BiNiSbO6 (P4_2nm) | r²SCAN+U | Ni quadrupolar coupling constant C_Q (absolute value): 5.02 MHz | highest-frequency Ni NQR line: 2.53 MHz | main component V_zz of the EFG tensor at Sb: -5.95 ×10²¹ V/m² | electric field gradient asymmetry η at the antimony nucleus: 0.26 | Sb quadrupolar coupling constant C_Q (absolute value): 78.1 MHz | highest-frequency Sb NQR line: 23.1 MHz
CdSb2 (P-3m1) | r²SCAN+rVV10 | elastic modulus c11: 79.6 GPa | elastic modulus c12: 27.1 GPa | elastic modulus c13: 40.0 GPa | elastic modulus c33: 67.1 GPa | elastic modulus c44: 28.4 GPa | elastic modulus c14: -15.1 GPa